DFT results

PET-OMat-S (machine-learned potential) predicts that BaCaMn4P4 (Pm) has a lowest zone-centre optic mode frequency (negative when imaginary) of 80.80 cm⁻¹. DFT-PBEsol gives tetragonal AuIn3Sb2Te2 (P-4m2, tetragonal) a lowest zone-centre optic mode frequency (negative when imaginary) of 21.06 cm⁻¹.